Calculated properties

Within detailed balance with unit sticking on optB88-vdW//rev-vdW-DF2, CH3CHCH2/D0_23-ZrAl3(110) (Al-terminated) (remark: the same calculation in rev-vdW-DF2 missed its lab check on binding energies) is found to have a log₁₀ of the desorption rate coefficient in s⁻¹ at 200 °C of 7.1, a log₁₀ of the desorption rate coefficient in s⁻¹ at 300 °C of 8.9 and a log₁₀ of the desorption rate coefficient in s⁻¹ at 400 °C of 10.1. Pca2₁ ZrO2 with Y on 6.25% and V on 6.25% of the cation sites (stress-free, one quasi-random Zr28Y2V2O64 cell, single domain, axis 1 the long one and 3 along the polarization as counted from fluorite) was studied in LDA (remark: not checked against measurements), where its C11 equals 334 GPa, its C22 equals 358 GPa, its C33 equals 360 GPa, its C23 equals 124 GPa, its C13 equals 111 GPa and its C12 equals 133 GPa. An ordered monolayer of the aminosilane C10H12F5NSi (O-H* + R-SiMe2(NMe2) → O-SiMe2R* + HNMe2, R = pentafluorophenyl) on 4H-SiC(0001), with one OH on each top Si atom was studied in r2SCAN+rVV10 on rev-vdW-DF2 geometries (remark: not checked against measurements; on the hexagonally stacked one of this polytype's two terraces; a small difference, which magnifies errors), where its differential reaction energy per molecule from 2.04 to 2.44 molecules/nm² (negative = favorable) equals 2.9 eV and its differential reaction energy per molecule from 2.44 to 3.05 molecules/nm² (negative = favorable) equals 0.7 eV. The B recoil in boron nitride (hexagonal BN structure, bonded to 3 N, 192-atom cell at 0 K, at r2SCAN+rVV10's lattice, kicked along [0.82 0.18 -1 0.92], 69° from pointing at a bonded neighbour, on a line that passes 0.7 Å from the B atom 4.3 Å ahead, one trajectory after a recoil of 35.7 eV) was studied in r2SCAN (remark: not checked against measurements; run without spin, though a magnetic state lies lower), where its E_stored (relaxed defect configuration) equals 15.69 eV. A missing Zn atom in zinc-blende ZnSe (net spin 0 μB at charge 0 and 1 μB at charge -1, in a metastable form at charge -1) was studied in HSE06 (remark: one vibration describes it poorly; from an extrapolated curve; such values missed their lab check), where its dimensionless Huang–Rhys coupling constant S for the defect relaxing in charge state 0 from its charge -1 geometry equals 37. An O atom (bonded to 2 Al at 1.73 Å and 1 Zn at 1.94 Å; bonded to the added Zn; 3.7 Å into the amorphous Al2O3 from the interface) at Zn on Al's site (charge -1; 5.2 Å into the amorphous Al2O3 from the interface) in a stack of non-crystalline Al2O3 layer over a non-crystalline InGaZn4O7 underlayer was studied in HSE06 ΔSCF (remark: atoms' shifts narrowly missed their lab check; one small model of the interface), where its O 1s core-electron binding energy shift (ΔCEBE), zeroed at the interior average of the amorphous Al2O3 film without the defect equals -0.70 eV. Rh(C2H4)2(acac) adsorbed on Rh(211) precovered with 1.7 acac per nm² (1.78 nm² cell, acac: acetylacetonate) was studied in optB88-vdW//rev-vdW-DF2 (remark: the same calculation in rev-vdW-DF2 missed its lab check on clean surfaces; it binds differently on the clean surface), where its weakening of adsorption relative to the clean surface (positive if weaker) equals 1.15 eV. Within r2SCAN-D4//rev-vdW-DF2, solid Fe(C7H5Cl2)(C5H5) (C7H5Cl2 has SMILES ClC(Cl)=C[c-]1cccc1) (molecular crystal, space group P21/c, 4 formula units per primitive cell) (remark: the same calculation in rev-vdW-DF2 missed its lab check on differences between like compounds) is found to have a vibrationless sublimation energy Δ_subE at 0 K of 96.5 kJ mol⁻¹, a sublimation enthalpy ΔH_sub at 298 K of 91.4 kJ mol⁻¹ and a ΔE_disp (D4 part of the static sublimation energy) of 60.2 kJ mol⁻¹. The recoil ejection of Al from the surface of surface obtained by adding 4.4 Cl atoms per nm² to bare Al(110) (kick along the outward normal to the Al atom, which has 7 Al-Al and 2 Al-Cl bonds to the surface and lies 2.12 Å below the highest atom, 0.90 nm² cell at 0 K, one trajectory after a recoil of 10.26 eV) was studied in r2SCAN molecular dynamics, where its local moment μ_Al (within atomic spheres, t = 6.36 fs) equals 0.00 μB, its local moment μ_Al (within atomic spheres, t = 13.4 fs) equals 0.00 μB, its local moment μ_Al (within atomic spheres, t = 21.08 fs) equals 0.00 μB, its local moment μ_Al (within atomic spheres, t = 34.41 fs) equals 0.14 μB, its local moment μ_Al (within atomic spheres, t = 50.57 fs) equals 0.00 μB and its local moment μ_Al (within atomic spheres, t = 68.32 fs) equals 0.00 μB. Within rev-vdW-DF2, the band of the O-H stretch of OH bonded to Si (one mode per cell) at the reacting site after the step O-H* + (O)2Hf(C5H5)(NMe2)* → (O)3Hf(C5H5)* + HNMe2 (earlier: HfCp(NMe2)3 binds at O-H and loses NMe2 as HNMe2, then the grafted group loses NMe2 as HNMe2 to another O-H) on a-SiO2 surface at a coverage of 4.1 OH/nm² (1.5 nm² cell) (remark: one small patch, and a learned potential made the glass; the product may have lower forms) is found to have an average bond length for the stretching mode of 0.972 Å. The reaction CH3* + H* → CH4(g) (recombinative desorption) at two bonded surface atoms (In-CH3 and P-H) on otherwise bare InP(110) (1.47 nm² cell) was studied in transition-state theory on ωB97M-V//r2SCAN+rVV10 (remark: r2SCAN+rVV10 missed its lab check on barriers; a higher saddle may lie on the way), where its log10 of the rate coefficient for crossing the barrier, in s⁻¹, at 400 °C equals -1.8, its log10 of the rate coefficient for crossing the barrier, in s⁻¹, at 550 °C equals 0.9 and its log10 of the rate coefficient for crossing the barrier, in s⁻¹, at 700 °C equals 2.8. Within ωB97M-V/C-PCM//B3LYP-D4 with no outer waters, the displacement of 2 H2O from aqueous [Sn(C6H4O2)(H2O)2] by C6H4O2²⁻ to form [Sn(C6H4O2)2]²⁻ (ligand, in any protonation state: catecholate) (remark: the same calculation in ωB97M-V/SMD missed its lab check) is found to have a log₁₀ K_bind (25 °C) of 26.9. Within r2SCAN, (111) cleavage through a layer of substitutional Y on Ir sites in iridium [Fm-3m, No. 225] (3.91 Y per nm² or 1 per 4 primitive cells of the plane, neutral cell, cut between atomic planes 2.22 Å apart) (remark: this method missed its lab check) is found to have a segregation energy per Y atom from the bulk to the relaxed fracture surface (negative for an embrittler) of -1.84 eV and a relative shift of the relaxed separation work from the pure-crystal value of -22.9 %. a 3-atom Ni cluster on bare wurtzite ZnO(10-10) (lowest heaped or upright form) was studied in r2SCAN+rVV10 (remark: the heaped form may be barely stable, or a saddle), where its min. d(Ni–Ni), intracluster equals 2.18 Å, its shortest adsorbate–O(surface) distance equals 1.91 Å, its Bader net charge on the supported cluster (positive = electron-deficient) equals 0.63 e, its total Hirshfeld spin moment of the cluster equals 2.9 μB and its adhesion energy relative to the free cluster frozen in its supported geometry (positive = bound) equals 3.95 eV. Within DD-r2SCAN, a Si atom occupying a Hf lattice site neighboring a Si atom occupying a Hf lattice site in monoclinic hafnium oxide (net spin 1 μB at charge +1 and 0 μB at charge 0) (remark: such barriers missed their lab check, and real ones can be far lower) is found to have a classical e⁻ capture barrier (CCD curve crossing, q_initial = +1) of 1.24 eV. Within r2SCAN+rVV10//rev-vdW-DF2, the reaction Co(acac)3* → Co(CH3C(O)CHC(CH2)O)(acac)2* + H* on Co/Si-terminated CoSi(100) precovered with 3.8 I per nm² (1.56 nm² cell, acac: acetylacetonate) (remark: the same calculation in rev-vdW-DF2 missed its lab check on clean surfaces' barriers; the search may have missed a lower arrangement of the layer; the slab's lower magnetic state isn't used) is found to have an energy barrier for the surface reaction from the adsorbed initial state of 1.18 eV and a transition-state energy relative to that on the clean surface, both referenced to the gas phase of 1.34 eV. Within RPBE//rev-vdW-DF2, splitting of SiHCl3* into SiHCl2* and Cl* on Si-terminated RhSi(011) in the MnP structure type, indexed with b < a < c, precovered by 12.6 Si per square nanometre (1.58 nm² cell) (remark: the search may have missed a lower arrangement of the layer; the saddle is mainly another motion than the bond's breaking) is found to have a transition-state energy relative to the gas-phase reactant of 1.00 eV. Within LAK with a full core hole on r2SCAN geometries, an O atom (neighbours Ga at 1.86 Å (which has 4 O), Ga at 1.88 Å (5 O), Ga at 2.10 Å (5 O)) in amorphous In-Ga-O with In:Ga = 1:5 (defect-free, quenched sample 2, 1 eV broadening, energy scale calibrated to ZnO's measured peak) (remark: such values missed their lab check; a learned potential made the glass) is found to have an E_onset (O K-edge, σ = 0.25 Mb) of 532.41 eV, an O K-edge absorption centroid position in the 528–548 eV window of 538.98 eV, an O K-edge NEXAFS peak position (1st of 3) of 534.4 eV, a position of the 2nd of 3 oxygen K-edge absorption peaks of 538.5 eV and an O K-edge absorption peak energy (3rd of 3 peaks) of 546.3 eV. The reaction N-Ti(NMe2)3* + N2H4 → N-Ti(NMe2)2(NHNH2)* + HNMe2 (co-reactant's ligand exchange; following N-H* + Ti(NMe2)4 → N-Ti(NMe2)3* + HNMe2; the grafted Ti is bonded to one NH of the surface) on (0001) face of β-Si3N4 bearing 6.0 NH2 and 6.0 NH per 100 Å² (1.50 nm² cell) was studied in transition-state theory on HSE06-D3(BJ)//r2SCAN+rVV10 with a CCSD(T) cluster correction (remark: r2SCAN+rVV10 missed its lab check on barriers), where its log10(k/s⁻¹) from the adsorbed state at 300 °C equals 4.4 and its log10(k/s⁻¹) from the adsorbed state at 400 °C equals 5.7. Within r2SCAN, vacancy-mediated In diffusion on the N sublattice in TiTaN2 [I41/amd, No. 141] (an ordered alloy) (remark: this method missed its lab check) is found to have an activation energy of diffusion at a fixed vacancy concentration of 1.74 eV. Within r2SCAN+rVV10 on rev-vdW-DF2 geometries, an ordered monolayer of the carboxylic acid C13H23F3O2 (R-COOH → RCOO* + ½ H2, R = 12,12,12-trifluorododecyl) on bare Ni(111) surface (4.81 molecules per nm², 1 per cell) (remark: this kind of calculation missed its lab check; such changes were mostly too negative) is found to have an overlayer-induced change in work function ΔW of 0.18 eV. the aqueous equilibrium [Pt(CH3N5)(OH)(H2O)2]⁺ + CH2N5⁻ ⇌ [Pt(CH2N5)2(H2O)2] + H2O (ligand, in any protonation state: 5-aminotetrazolate) was studied in ωB97M-V/SMD//B3LYP-D4 with 12 explicit outer waters (remark: this method missed its lab check; the method's mean absolute error on like measurements is 2.5 log units), where its log₁₀ K_bind (25 °C) equals 12.4 and its ΔG°_rxn(25 °C) equals -70.8 kJ mol⁻¹. Within r2SCAN on HSE06 geometries, C on O's site next to Hf on Zr's site in monoclinic ZrO2 [P21/c] (charge +3, spin 1/2, on the O site with 3 Zr at a mean 2.09 Å, about C1 symmetry, nucleus: Zr with 6 O at 2.06 to 2.21 Å and 1 C at 2.33 Å, 2.33 Å from the atom with the most spin) (remark: the isotropic part is numerically unsure by about 3 MHz; the isotropic part lacks core polarization; in a test radical the isotropic part was over 25% off the all-electron value) is found to have an isotropic component of the ⁹¹Zr hyperfine tensor of -4.48 MHz. H in-diffusion at Al-terminated Al3Ti(110) (the most weakly bound atom of an adsorbed layer of 10.0 H atoms/nm² (7 per cell), with the others left on the surface, from its most stable site up to 2.15 Å deep to that 2.15 to 5 Å deep) was studied in BEEF-vdW on rescaled rev-vdW-DF2 geometries (remark: not checked against measurements), where its overall activation barrier Ea (not ZPE-corrected) equals 0.98 eV.